Calculated properties

rev-vdW-DF2 predicts that the reaction Ir(MeCp)(cod)* → Ir(cyclo[C(CH2)CHCHCHCH])(cod)* + H* on Ir(111) precovered with 3.7 NH per nm² (1.61 nm² cell, cod: 1,5-cyclooctadiene) (remark: this method missed its lab check on clean surfaces' barriers; the layer has a lower arrangement that the search missed; the search may have missed a lower arrangement of the layer) has an activation barrier from the adsorbed reactant of 1.20 eV.

r2SCAN+rVV10//rev-vdW-DF2 predicts that surface decomposition of MoO₂(acac)2* to MoO(acac)2* + O* on Mo(110) bearing 24.0 B adatoms per nm² (1.75 nm² cell, acac: acetylacetonate) (remark: the same calculation in rev-vdW-DF2 missed its lab check on clean surfaces' barriers; a ligand has nearly left the adsorbed molecule; the barrier may be too high, as the path starts above the reactants' lowest state; the search may have missed a lower arrangement of the layer) has an activation barrier from the adsorbed reactant of 1.51 eV.

r2SCAN+rVV10//rev-vdW-DF2 gives the loss of one Cl atom from adsorbed RhCl₃ to the Rh(111) surface, leaving RhCl₂* and Cl*, at a NH precoverage of 7.9 per nm² (slab cell with a surface area of 1.01 nm²) (remark: the same calculation in rev-vdW-DF2 missed its lab check on clean surfaces' barriers; the layer rearranges into a higher form than its reference, and a lower one may exist; the slab's lower magnetic state isn't used) an activation barrier from the adsorbed reactant of 0.37 eV and an energy of the transition state relative to the gas-phase reactant of -3.67 eV.

r2SCAN+rVV10//rev-vdW-DF2 gives the reaction SiH(CH3)3* → Si(CH3)3* + H* on Ru(0001) precovered with 5.9 CH3 per nm² (1.02 nm² cell) (remark: the same calculation in rev-vdW-DF2 missed its lab check on clean surfaces' barriers; an adsorbed state may be short-lived) an activation barrier from the adsorbed reactant of 0.15 eV.